## Cr3Fe3Ga2C2 (space group P-4m2)
WC results
magnetic moment: 0.69 Bohr magnetons per atom

## Sr2ZrRuO6 (space group P4/mmm), at 10 GPa
PBE results
magnetic moment: 0.19 Bohr magnetons per atom

## SnMnO3 (space group R3c, no. 161)
LDA results
remark: not the ground state
magnetic moment: 0.99 Bohr magnetons per atom

## Fe2BiTiO6 (space group R3, no. 146), at 1.5 GPa
PBEsol results
remark: not the ground state
magnetic moment: 0.90 Bohr magnetons per atom

## tetragonal RuSrO3 (space group I4/mcm, no. 140), +1.5% uniaxial strain along [100]
r2SCAN results
magnetic moment: 0.40 Bohr magnetons per atom
experiment: unstrained RuSrO3 (orthorhombic perovskite, Pnma): saturation moment per atom = 0.28 μB

## CoGe (space group Pm-3m, no. 221), on the lattice of RuGe
r2SCAN results
magnetic moment: 0.50 Bohr magnetons per atom

## Fe2TaW (space group Fm-3m, no. 225)
PBE results
magnetic moment: 0.70 Bohr magnetons per atom

## Ni3Mn4YO12 (space group Im-3, no. 204)
PBE+U results
magnetic moment: 0.35 Bohr magnetons per atom

## Ni4Y3LaSi4 (space group P4mm, no. 99)
PBE results
magnetic moment: 0.01 Bohr magnetons per atom

## MnMgCsF6 (space group Imma, no. 74)
PBE+U results
magnetic moment: 0.00 Bohr magnetons per atom

## CoFe2BO5 (space group P-1, no. 2)
r2SCAN results
magnetic moment: 0.67 Bohr magnetons per atom

## Ni2FeMn (space group P4/mmm, no. 123), -3% biaxial strain in the (001) plane
r2SCAN results
magnetic moment: 0.00 Bohr magnetons per atom

## Co2Ba2OS2F2 (space group I4/mmm, no. 139)
PBEsol results
magnetic moment: 0.63 Bohr magnetons per atom

## MnFe2NiGe2 (space group P3m1)
PBEsol results
magnetic moment: 0.94 Bohr magnetons per atom

## TiMoTe4 (space group P4/mmm, no. 123), +1.5% biaxial strain in the (001) plane, other dimensions held
HSE06 results
magnetic moment: 0.53 Bohr magnetons per atom

## Ni3Fe2Mn (space group P2/m, no. 10), +2% biaxial strain in the (001) plane
PBE results
magnetic moment: 1.78 Bohr magnetons per atom